Computed values

Al(CH3) insertion step at the H3Si–SiH3 bond; CCSD(T) (Psi4, basis: cc-pV(T+d)Z); barrier to insertion 93.16 kJ mol⁻¹
B-for-Si substitution on the amorphous side of the Ti0.50(Si,Ge)0.50/Si0.5Ge0.5 junction (sample 1, site 2, local environment: 2 Ti, 3 Ge, 2 Si); r²SCAN; ΔV (doped − undoped) -7.37 Å3; residual energy (dopant removed) 0.00080 eV; magnitude of the residual volume change after removing the dopant 0.31 Å3